Compound & Symmetry & System & Functional & Remark & Result \\
\hline
BaGaAlTe4 & P4/nbm & - & rev-vdW-DF2 & doubtful: it includes the strain energy of another functional's geometry & formation enthalpy -0.8 eV/atom \\
V2AlN & P63/mmc & (11-20) surface, 7.1 Å film & DFT (r2SCAN) & - & E$_{surf}$ 2.5 J m-2 \\
Ba$_2$NbO$_4$ & I4/mmm, tetragonal & (001)-oriented surface, 6.6 Å film & DFT (r2SCAN) & - & DOS near E$_F$ (about ±0.2 eV) 0.458 states/eV per atom \\
ZrTiAg & I4mm, tetragonal & - & DFT (LDA) & doubtful: it includes the strain energy of another functional's geometry & formation enthalpy -0.1 eV/atom \\
Mn$_2$Fe$_5$ & P$\bar{1}$, triclinic & (001)-oriented surface, 12.3 Å film & HSE12s & - & calculated VBM–CBM gap 0.0 eV \\
Hf$_2$NiAl$_3$ & P6$_3$/mmc, hexagonal & neutral Al-on-Ni antisite, 36-atom cell, from the pure elements & AM05 & doubtful: it includes the strain energy of another functional's geometry & formation enthalpy 0.4 eV \\
Mo4AsP3 & Pm & - & MACE-MPA-0 (machine-learned potential) & - & bulk modulus B$_0$ 218 GPa \\
Ti4RuFe3 & P4/mmm & - & DFT-PBEsol & - & DOS near E$_F$ (about ±0.2 eV) 0.343 states/eV per atom; arithmetic mean of the Voigt and Reuss shear moduli 102.5 GPa; isotropic Young's modulus in the Voigt–Reuss–Hill (VRH) scheme 265.5 GPa; elastic stiffness c11 419.3 GPa; elastic stiffness c12 112.4 GPa; elastic stiffness c13 113.9 GPa \\
211 MAX phase Ta$_2$AlC & - & (11$\bar{2}$0)-oriented surface, 6.1 Å film & hybrid DFT (HSE06) & doubtful: it includes the strain energy of another functional's geometry & E$_{surf}$ 3.0 J m-2 \\
TaV$_7$Cr$_2$Mn$_2$ & I4mm, tetragonal & - & PET-OMat-S (machine-learned potential) & - & formation enthalpy -0.1 eV/atom \\
Ta$_2$Mo & P$\bar{3}$m1, trigonal & substitutional Nb impurity at the Ta site (next to 6 Mo and 2 Ta), 1 in 24 & r²SCAN+SOC & - & DOS near E$_F$ (about ±0.4 eV) 0.952 states/eV per atom \\
LaFeIn5 & P4/mmm & Pb substituting for In (12-fold site), 1 in 20 & MACE-MPA-0 (machine-learned potential) & not the ground state & energy of substitution 0.2 eV \\
InAl$_3$P$_2$Sb$_2$ & P3m1, trigonal & - & hybrid DFT (HSE06) & - & lattice parameter a 4.179 Å; c-axis lattice parameter 13.78 Å; theoretical density 3.993 g/cc; average nearest-neighbor distance ⟨d$_{NN}$⟩ 2.517 Å; shortest interatomic distance 2.372 Å \\
Sc2ZnVO6 & P1 & F substituting for O (site 3 of 6), 1 in 18 & hybrid DFT (HSE06) & - & lattice parameter a 5.173 Å; unit cell dimension b 5.212 Å; c-axis lattice parameter 5.579 Å; doped-site bond distance d$_{avg}$, averaged over the 4 nearest neighbours 2.232 Å; atomic volume change ΔΩ/Ω$_0$ 1.035 % \\
tetragonal Heusler FeRh$_2$Sn & - & neutral Fe-on-Sn antisite, 32-atom cell & DFT-PBEsol & - & DOS near E$_F$ (about ±0.4 eV) 0.779 states/eV per atom; spin polarization P close to the Fermi level -49.67 %; total spin magnetic moment of the cell 34.23 Bohr magnetons; highest spin magnetic moment among all atomic sites 3.135 Bohr magnetons \\
Co3Al4 & R-3m & (0001) surface, 12.8 Å film & WC & doubtful: it includes the strain energy of another functional's geometry & E$_{surf}$ 1.8 J m-2 \\